{"formula": "copper germanate (CuGeO₃)", "sg": "No. 12", "case": "sheet, layer number N = 1", "xc": "EV93", "remark": "not the ground state", "maximum local spin moment [μB]": 0.632}
{"formula": "potassium tribromide (KBr₃)", "sg": "No. 2", "case": "(001) facet, 14.0 Å thick", "xc": "DFT-PBEsol", "surface energy γ [J m⁻²]": 0.1}
{"formula": "Ge₅SSe₃Te", "sg": "No. 160", "xc": "DFT-r2SCAN", "E_f [eV/atom]": -0.1}
{"formula": "PdSn₄", "sg": "No. 125", "xc": "DFT-PBEsol", "DOS within ~0.2 eV of EF [states/eV per atom]": 0.441}
{"formula": "Hf₄Se₈Te₂Zr", "sg": "No. 8", "case": "sheet, N = 2 layers", "xc": "r2SCAN+D3(BJ)", "cleaving energy [J m⁻²]": 0.4}
{"formula": "CaF₆InV", "sg": "No. 149", "case": "neutral O at an interstitial site, pure-element reservoirs, 27-atom supercell", "xc": "DFT-HSE06", "remark": "doubtful: it includes the strain energy of another functional's geometry", "formation energy [eV]": -0.3}
{"formula": "Ti2ZnGe3", "sg": "Amm2", "case": "(010) surface, 9.1 Å film", "xc": "DFT-HSE06", "DOS within ~0.2 eV of EF [states/eV per atom]": 0.556}
{"formula": "BNi₂Pt", "sg": "No. 63", "case": "neutral O at an interstitial site, cell size N_atoms = 24", "xc": "DFT-r2SCAN", "maximum host-atom displacement [Å]": 0.534}
{"formula": "Cu₃Pd₂", "sg": "No. 12", "case": "neutral vacant Cu site (site 2 of 2), cell size N_atoms = 30", "xc": "HSE12s", "DOS within ~0.4 eV of EF [states/eV per atom]": 0.194}
{"formula": "nickel monosilicide (NiSi)", "case": "(001) film, ~8 Å thick, outermost Ni replaced by Pd", "xc": "DFT-PBEsol", "average nearest-neighbor distance ⟨dNN⟩ [Å]": 2.280, "vertical height h between the lowest and highest atoms [Å]": 7.298, "distance from a substituent to the closest unsubstituted atom of the slab [Å]": 2.404}
{"formula": "potassium chromite (KCrO₂)", "sg": "No. 12", "xc": "PBEsol+DMFT", "max. long-lived d moment (PM state) [μB]": 2.948, "max. d-shell μ_inst [μB]": 3.081}
{"formula": "AlAs₂Ga₄P₃(112̄0) slab", "sg": "No. 160", "case": "5.9 Å thick", "xc": "MACE-MPA-0 (machine-learned potential)", "surface energy γ [J m⁻²]": 0.7}
{"formula": "rhombohedral barium bismuthate", "case": "Ir substitutional on Bi (site 2 of 2), 1 of 8 replaced", "xc": "BEEF-vdW", "calculated HOMO-LUMO energy gap ΔEHL [eV]": 0.000}
{"formula": "PbHfO3", "sg": "C2/m", "case": "(110) surface, 7.5 Å film", "xc": "rev-vdW-DF2", "ionization energy [eV]": 5.3}
{"formula": "Ca6YSe8", "sg": "I4/mmm", "case": "Ta substituting for Ca, 1 in 12", "xc": "rev-vdW-DF2", "remark": "doubtful: it includes the strain energy of another functional's geometry", "energy of substitution [eV]": 2.3}
{"formula": "Li₂Na₂O₃SZr", "sg": "No. 8", "xc": "DFT-r2SCAN", "remark": "doubtful", "direction-averaged hole mass mh (harmonic mean) [m0]": 0.788}